Crystal	Case	Functional	Remark	Vineyard prefactor for hopping along [010] [THz]	Absolute value of the imaginary vibrational frequency at the transition state, along [010] [THz]
surface Mo vacancy on C11b MoSi2(103) with Mo/Si termination	ideal bulk-truncated surface	r²SCAN	not checked against measurements; may include the magnetism of the slab's underside; uses lower magnetic states in which it wasn't relaxed; this ideal face wouldn't be stable in equilibrium	79	3.4
W vacancy at the Si-terminated WSi2(101) surface (C11b structure)	ideal surface with the energetically preferred termination	r²SCAN	not checked against measurements; its lowest form is Si vacancy plus Si on W's site; a lower path may exist; a lower form of the defect may exist; may depend on the cell's size; may not be converged with the cell's size; uses lower magnetic states in which it wasn't relaxed; this ideal face wouldn't be stable in equilibrium	480	1.8